Calculated properties

[r2SCAN] η-trimanganese dinitride: mass density = 6.05 g/cm^3, decomposition energy (negative if stable) = -57 meV atom⁻¹, cohesive energy (E_coh) = 4.44 eV/atom, total DOS at the Fermi energy = 0.28 per eV per atom
[r2SCAN] Cu2ZnSiTe4 [I-4, no. 82]: mass density = 5.71 g/cm^3, decomposition energy (negative if stable) = 9 meV atom⁻¹, cohesive energy (E_coh) = 3.11 eV/atom [lab value: Cu2ZnSiTe4 (tetragonal): density = 5.795 g/cm³ (from X-ray cell)]
[r2SCAN] ordered ZnSe0.2S0.8 [P3m1, no. 156]: mass density = 4.39 g/cm^3, decomposition energy (negative if stable) = 11 meV atom⁻¹, cohesive energy (E_coh) = 3.12 eV/atom
[r2SCAN] CoTi4S8 [C2/m, no. 12]: mass density = 3.67 g/cm^3, decomposition energy (negative if stable) = -5 meV atom⁻¹, cohesive energy (E_coh) = 5.05 eV/atom, total DOS at the Fermi energy = 0.30 per eV per atom
[r2SCAN] Zn3WN4 [Pmn21]: mass density = 7.41 g/cm^3, decomposition energy (negative if stable) = -187 meV atom⁻¹, cohesive energy (E_coh) = 4.35 eV/atom
[r2SCAN] LaIr2Si2 [P4/nmm]: mass density = 10.93 g/cm^3, decomposition energy (negative if stable) = 22 meV atom⁻¹, cohesive energy (E_coh) = 6.61 eV/atom, total DOS at the Fermi energy = 0.54 per eV per atom
[r²SCAN+U] scheelite strontium tungsten oxide: mass density = 6.33 g/cm^3, decomposition energy (negative if stable) = -115 meV atom⁻¹ [lab value: density = 6.354 g/cm³ (scheelite)]
[r²SCAN+U] cubic barium difluoride [Fm-3m, no. 225]: mass density = 4.90 g/cm^3 [lab value: density = 4.83 g/cm³ (cubic, 298 K)]
[vdW-DF-cx] In2Sb2Te5 [P-3m1, no. 164]: mass density = 6.65 g/cm^3, decomposition energy (negative if stable) = 42 meV atom⁻¹, total DOS at the Fermi energy = 0.52 per eV per atom
[r2SCAN] MnPt7 [Fm-3m]: mass density = 19.44 g/cm^3, decomposition energy (negative if stable) = -2 meV atom⁻¹, cohesive energy (E_coh) = 5.65 eV/atom, total DOS at the Fermi energy = 1.15 per eV per atom
[r²SCAN+rVV10] SnGe7Te8 [Fm-3m]: mass density = 6.36 g/cm^3, cohesive energy (E_coh) = 3.29 eV/atom, total DOS at the Fermi energy = 0.01 per eV per atom
[r2SCAN] Cr4GeSe8 [F-43m]: mass density = 5.25 g/cm^3, decomposition energy (negative if stable) = 14 meV atom⁻¹, cohesive energy (E_coh) = 3.63 eV/atom, total DOS at the Fermi energy = 0.06 per eV per atom